Compound  Symmetry  Theory  Formation energy [eV per atom]  expt.
Ru4Rh5  I4/mmm  r²SCAN  0.02  -
C16H19NO  P-1  r²SCAN+rVV10  -0.12  -
TaMo3Fe8  P3m1  r²SCAN  0.07  -
CaAgAu4  F-43m  r²SCAN  -0.43  -
YNiCuZn  R3m  r²SCAN  -0.31  -
Ba2AuGa  R3m  r²SCAN+rVV10  -0.56  -
Ti3IrO  Cmcm  r²SCAN  -1.60  -
Sr2Sc2O5  P4/mmm  r²SCAN  -3.41  -
Rb2IBr8  P-1  r²SCAN+rVV10  -0.71  -
IrCu5Zn6  Cmmm  r²SCAN  -0.13  -
SrPdCu4  F-43m  r²SCAN  -0.08  -
TiIrAuZn  P4mm  r²SCAN  -0.55  -
Zn2InSb2  I4/mmm  r²SCAN+rVV10  0.04  -
C13H18ClNO  P-1  r²SCAN+rVV10  -0.14  -
C13H16O4  P-1  r²SCAN+rVV10  -0.28  -
Cs2NaPuCl6  I4/m  r²SCAN+U  -2.37  Cs2NaPuCl6 (Fm-3m): formation enthalpy -2294.2 kJ/mol, or -2.3778 eV/atom (single crystal, 298.15 K)
Sc8Ge3BiTe4  R-3m  r²SCAN  -1.16  -
YZr3  Pmmn  r²SCAN  0.08  -
BaMg2Zr2O7  I4/mmm  r²SCAN  -3.36  -
C36H26Cl2N2O8  P-1  r²SCAN+rVV10  -0.23  -
Ba2Ag3Zn4Al  P-4m2  r²SCAN  -0.20  -
C6H14Cl3N2NaO8  P-1  r²SCAN+rVV10  -0.80  -
Ag7S5  C2/m  r²SCAN  -0.05  -
Cs2BaCdI6  Fm-3m  r²SCAN+rVV10  -1.49  -
Fr3RhH6  Fm-3m  r²SCAN  -0.34  -
Rb2CdZn3F12  R-3m  r²SCAN  -2.41  -
KTl3Np2Te6  C2/m  r²SCAN+rVV10  -0.85  -
Y3Bi2Se  Immm  r²SCAN+rVV10  -1.42  -
CsH2AsO3S  Cm  r²SCAN  -1.26  -
β-Ti2Se  -  r²SCAN  -0.92  -
LiNd4AuO8  Cmmm  r²SCAN  -2.92  -
C10H6BrN3S  P-1  r²SCAN+rVV10  0.14  -